Calculated properties

Within r2SCAN, the Fe-Ni compound Fe₃Ni₁₃ (No. 229) is found to have a spin polarisation of the current, negative for the minority spin of 76 %, a lowest plasma frequency of any direction of 6.16 eV, a highest plasma frequency of any direction of 6.16 eV, a resistivity times mean free path of 8.8 10⁻¹⁶ Ω m², a resistivity times mean free path, along the best axis of 8.8 10⁻¹⁶ Ω m² and a resistivity times mean free path, along the worst axis of 8.8 10⁻¹⁶ Ω m². Within r2SCAN, the lithium barium bismuth oxide LiBa₄Bi₃O₁₁ (No. 38) is found to have a density of 6.93 g/cm³, an energy above competing phases of 61 meV/atom and a cohesive energy of 4.52 eV/atom. Within r²SCAN+rVV10, the (001) surface plane of OsSb₁₆Si₁₆Te₄₇ (No. 1) is found to have a surface energy of 0.16 J/m2. the lithium thallium chloride Li₃TlCl₆ (No. 12) was studied in HSE06, where its calculated least direct gap equals 3.71 eV. The (111) surface of A15 V3Ir (Pm-3n) was studied in r²SCAN+rVV10, where its work function equals 4.14 eV. The (001) surface of La2NiPt (Amm2) was studied in RPBE, where its adsorption energy of H by RPBE equals -0.56 eV, its adsorption energy of S by RPBE equals -2.868 eV and its adsorption energy of H less that of S by RPBE equals 2.31 eV. USc2Ni9 (R-3m) was studied in r2SCAN, where its net magnetic moment equals 0.06 μB/atom. Within r2SCAN, the Ta-Pt-Ag compound TaPt₁₂Ag₃ (No. 123) is found to have a net magnetic moment of 0.00 μB/atom. Within r2SCAN, the (111) surface plane of zirconium nitride Zr₈N₇ (No. 12) is found to have a surface energy of 2.04 J/m2. Al2Mo3O12 (Pbcn) was studied in r²SCAN+U, where its elongation of the equilibrium shape equals 1.14, its flatness of the equilibrium shape equals 1.3, its share of the equilibrium shape on its main form of face equals 43 %, its mean surface energy of the equilibrium shape equals 0.47 J/m², its formation energy of a 5 nm particle equals -2.302 eV per atom and its sphericity of the equilibrium shape equals 0.84. Na₂AgAl₃P₆S₁₈ (No. 5) was studied in r²SCAN+rVV10, where its density equals 2.69 g/cm³, its energy above competing phases equals 11 meV/atom and its cohesive energy equals 3.78 eV/atom. Within r²SCAN+U, the aluminum vanadium oxide AlV₃O₉ (No. 15) is found to have a density of 2.84 g/cm³ and an energy above competing phases of 8 meV/atom. Within r2SCAN, the (111) surface of NbMo (Pm-3m) is found to have a surface energy of 3.04 J/m2. Within G0W0@r²SCAN (with r²SCAN's spin-orbit coupling added), Ag2ZnGeS4 (Pmn21) is found to have a calculated least direct gap by G0W0 with spin-orbit coupling of 2.03 eV and a calculated excess of the least direct gap over the band gap by G0W0 with spin-orbit coupling of 0.00 eV. Within PBEsol, the (100) surface plane of platinum germanide Pt₅Ge₂ (No. 15) is found to have a work function of 4.99 eV. MnSb₂Se₄ (No. 166) was studied in r²SCAN+rVV10, where its largest atomic moment equals 4.39 μB, its magnetisation equals 0.00 T and its lead of parallel spins over the best other order equals -2 meV per magnetic atom.